Compound & Symmetry & System & Theory & Maximum PF/τ at 300 K [×10¹⁰ W/(m K² s)] & Maximum PF/τ at 600 K [×10¹⁰ W/(m K² s)] & Maximum PF/τ at 900 K [×10¹⁰ W/(m K² s)] \\
\hline
rhombohedral CdS (cadmium sulphide) & #160 & conduction electrons & r2SCAN+SOC & 1.6 & 4.4 & 8.1 \\